First-principles data

Compound	Space group	Method	Result
C14H12ClNO2	P-1	r²SCAN+rVV10	hole effective mass mh* at 7° to the [11−1] axis 4.1 m_e; hole effective mass mh* at 25° to the [111] axis 10 m_e
Np2ZrS6	C2/m	r²SCAN+rVV10	principal component of the electric field gradient at the zirconium site 3.52 ×10²¹ V/m²; ηQ(Zr) 0.24; Zr quadrupolar coupling magnitude 15.0 MHz; highest pure quadrupole resonance frequency of zirconium 4.44 MHz